When rhombohedral Zr2FeZn3 in #166 is calculated with r2SCAN, the absorptive part of the interband relative permittivity at 0.5 eV is 44, the absorptive part of the interband relative permittivity at 0.75 eV is 41, the absorptive part of the interband relative permittivity at 1 eV is 39, the absorptive part of the interband relative permittivity at 1.25 eV is 35, the absorptive part of the interband relative permittivity at 1.5 eV is 29 and the absorptive part of the interband relative permittivity at 2 eV is 19.
We ran r2SCAN on hexagonal CaIr2Zn3 in #191 and found that its absorptive part of the interband relative permittivity at 0.5 eV is 27, its absorptive part of the interband relative permittivity at 0.75 eV is 27, its absorptive part of the interband relative permittivity at 1 eV is 30, its absorptive part of the interband relative permittivity at 1.25 eV is 27, its absorptive part of the interband relative permittivity at 1.5 eV is 25 and its absorptive part of the interband relative permittivity at 2 eV is 13.
We ran r2SCAN on La8Ag2In in C2/m and found that its absorptive part of the interband relative permittivity at 0.5 eV is 91, its absorptive part of the interband relative permittivity at 0.75 eV is 63, its absorptive part of the interband relative permittivity at 1 eV is 45, its absorptive part of the interband relative permittivity at 1.25 eV is 39, its absorptive part of the interband relative permittivity at 1.5 eV is 32 and its absorptive part of the interband relative permittivity at 2 eV is 21.
We ran r2SCAN on monoclinic Zr3Ni7As4 in #12 and found that its absorptive part of the interband relative permittivity at 0.5 eV is 53, its absorptive part of the interband relative permittivity at 0.75 eV is 33, its absorptive part of the interband relative permittivity at 1 eV is 29, its absorptive part of the interband relative permittivity at 1.25 eV is 28, its absorptive part of the interband relative permittivity at 1.5 eV is 25 and its absorptive part of the interband relative permittivity at 2 eV is 20.